Formula, Space group, System, Theory, Density of states within about 0.2 eV of the Fermi energy [states/eV per atom]
GeAs2STe3, "R3m, No. 160", on the lattice of GeSb2STe3, rVV10, 0.048